Calculated properties

## wurtzite aluminium nitride, complex of substitutional C on the N site and substitutional C on the N site, charge +3, spin 1/2, about Cs symmetry, nucleus: C with 1 C at 1.34 Å and 4 Al at 1.93 to 2.30 Å, part of the defect, 1.34 Å from the atom with the most spin
r²SCAN on HSE06 geometries results
remark: in a test radical the isotropic part was over 25% off the all-electron value
¹³C isotropic hyperfine parameter a_iso: 19.8 MHz
dipolar part of the ¹³C hyperfine interaction, (A∥ − A_iso)/2: 29.0 MHz

## 1T-HfS2 (P-3m1), interstitial Au
r²SCAN+rVV10 with HSE06 band edges results
remark: a lower state may be missing; a charge may not be stable; such peaks were too low in GaN
luminescence peak if a centre of charge +2 captures an electron radiatively: 0.97 eV

## an extra Ni atom in amorphous La2O3, charge +3, Fermi level at mid-gap, mean over cells' lowest sites
DD-PBE0 on r²SCAN geometries results
remark: not checked against measurements; a learned potential made the glass; the glass settled further in some cells
solution energy referenced to the isolated Ni atom: -2.26 eV

## amorphous mixed oxide of indium, gallium and zinc in the atomic proportions 1:3:6, Zn atom (with a share of the trapped electrons; neighbours O at 1.92, 1.92 and 2.33 Å; nearest metal Zn at 2.45 Å; 4.58 Å from the defect) at interstitial H (charge -1; as a hydroxyl; nearest metals Zn at 2.4 Å, Ga at 2.4 Å, Zn at 2.5 Å, Zn at 2.6 Å and Ga at 2.6 Å)
r²SCAN ΔSCF results
remark: not checked against measurements; a learned potential made the glass; metals trap two of the electrons, and in HSE06 such forms are almost never as stable as charge +1; includes a lasting rearrangement of the glass; without the cell's charged background, about 0.2 eV higher per unit of positive charge
Zn 2p core-level binding energy shift relative to the Zn average in the defect-free film: -0.05 eV

## bare Ta(110) surface, Cl atom (bonded to 4 Ta of the surface; one of 2 alike) of the adsorbed product of the step TiCl3* → TiCl2* + Cl* (earlier: TiCl4 dissociates at its bond to Cl), coverage = 0.81/nm2
RPBE ΔSCF on r²SCAN+rVV10 geometries results
remark: its lab check passed, but had no case like this; may be in another magnetic state; the product may have lower forms
BE(Cl 2p3/2) relative to the Fermi edge with single-line experimental calibration: 199.90 eV

## baddeleyite (zirconium(IV) oxide), complex of substitutional Ga on the Zr site and substitutional Ga on the Zr site, charge -2, atom: Ga with 6 O at 1.94 to 2.32 Å, part of the defect
PBEsol ΔSCF on r²SCAN geometries results
remark: such values missed their lab check, which had only other elements
Ga 2p XPS chemical shift vs. Ga on the Zr site (q = -1): -0.28 eV

## chlorinated alpha-Al2O3 (0001) with 5.1 terminal Cl per nm² plus 5.1 bridging OH per nm², Al atom (in C4H10AlO; bonded to O and C, and to 3 O of the surface) of the adsorbed product of the step O-H* + AlMe2(OiPr) → O-AlMe(OiPr)* + CH4, coverage = 0.73/nm2
r²SCAN ΔSCF on r²SCAN+rVV10 geometries results
remark: its lab check passed, but had no case like this; its calibration, in a metal, may not carry over; the product may have lower forms
Al 2p3/2 binding energy (referenced to the vacuum level of the adsorbate-free surface, calibrated to one measured line): 81.23 eV

## gaseous W(NH2), name: amidotungsten
G0W0@ωB97X-D3(BJ)//ωB97X-D3(BJ) results
remark: not checked against measurements; a ground state's spin is unsure
binding energy of occupied level 7, counted from the highest, with levels of like energy grouped: 17.2 eV
binding energy of occupied level 8, counted from the highest, with levels of like energy grouped: 26.7 eV

## Q³ α-cristobalite SiO2(101) surface (4.9 SiOH nm⁻²), band of the torsion of OH bonded to Hf (one mode per cell) at the reacting site after the step O-HfCl(OH)2* + H2O → O-Hf(OH)3* + HCl (earlier: HfCl4 binds at O-H and loses Cl as HCl, then H2O replaces the grafted group's Cl with OH, releasing HCl (twice)), simulation cell of 1.6 nm²
rev-vdW-DF2 results
remark: not checked against measurements; the product may have lower forms; less sure, as it couples to atoms that were held
IR intensity per cell with the field normal to the surface: 21 km/mol

## amorphous mixed oxide of indium, gallium and zinc in the atomic proportions 3:1:2, In atom (bonded to 6 O; 3.26 Å from the defect) at an O vacancy holding one H (charge -1; as H on metal; the missing O was bonded to 1 In, 1 Ga and 2 Zn; nearest metals Ga at 2.0 Å, Zn at 2.1 Å, Zn at 2.1 Å, In at 2.5 Å and Ga at 3.3 Å)
LAK on r²SCAN geometries results
remark: such values missed their lab check, which had only other elements; a learned potential made the glass; it may ionize in a larger cell; metals trap two of the electrons, and in HSE06 such forms are almost never as stable as charge +1
¹¹⁵In quadrupole coupling C_Q (eQV_zz/h): -183 MHz

## surface reaction SiH4* → SiH3* + H* on the (110) face of CsCl-type RuSi with mixed Ru–Si termination and 3.1 preadsorbed PF3 per nm², A = 0.97 nm²
RPBE//rev-vdW-DF2 results
remark: not checked against measurements
reaction energy E_rxn, non-interacting separate adsorbates: -0.09 eV

## InN(11-20) surface without adsorbates, reaction In(CH3)3(g) → In(CH3)2* + CH3* (dissociative adsorption; In(CH3)2 goes to the N atom and CH3 to the In atom) at two bonded surface atoms (bare In and bare N), surface supercell of 1.40 nm²
r²SCAN+rVV10 results
zero-point energy correction to the reaction energy from the separated reactants to the product: 0.05 eV